Task: estimate the r2SCAN+rVV10 result for Si adatom on free-standing phosphorene.
Answer: equilibrium charge state at midgap 0.00 e

Task: estimate the rev-vdW-DF2 result for free-standing puckered SnSe ML with Si at one Sn site.
Answer: equilibrium charge state at midgap 0.00 e

Q: What does dielectric-dependent range-separated hybrid r2SCAN give for Ta on W's site in free-standing monolayer WSe2 (2H) under 4% biaxial tension (remark: a charge is only barely stable)?
A: The equilibrium charge state at midgap is -1 e, the most positive stable charge state is 1 e and the lower limit of the stable charge-state range is -1 e.